{"formula": "Al4Ga3As7", "sg": "R3m, rhombohedral", "case": "R3m order with 43% unlike pairs", "xc": "WC", "remark": "doubtful: it includes the strain energy of another functional's geometry", "total energy with respect to the R3m configuration with 29% unlike-atom pairs [meV/atom]": 0.915}
{"formula": "Zn7S4Se3", "sg": "R3m, rhombohedral", "case": "R3m order with 43% unlike pairs", "xc": "PBE0", "remark": "doubtful: it includes the strain energy of another functional's geometry", "total energy with respect to the R3m configuration with 29% unlike-atom pairs [meV/atom]": 0.147}
{"formula": "Ga3In4As7", "sg": "R3m, rhombohedral", "case": "R3m order with 14% unlike pairs", "xc": "WC", "remark": "doubtful: it includes the strain energy of another functional's geometry", "total energy with respect to the R3m configuration with 29% unlike-atom pairs [meV/atom]": -0.341}
{"formula": "Al3Ga4P7", "sg": "R3m, rhombohedral", "case": "R3m order with 43% unlike pairs", "xc": "PBE", "total energy with respect to the R3m configuration with 29% unlike-atom pairs [meV/atom]": 0.618}
{"formula": "Ge7S3Se4", "sg": "R3m, rhombohedral", "case": "R3m order with 43% unlike pairs", "xc": "PBEsol", "total energy with respect to the R3m configuration with 29% unlike-atom pairs [meV/atom]": -0.048}
{"formula": "In4Ga3Sb7", "sg": "R3m", "case": "R3m order with 14% unlike pairs", "xc": "SCAN", "remark": "doubtful: it includes the strain energy of another functional's geometry", "total energy with respect to the R3m configuration with 29% unlike-atom pairs [meV/atom]": -0.676}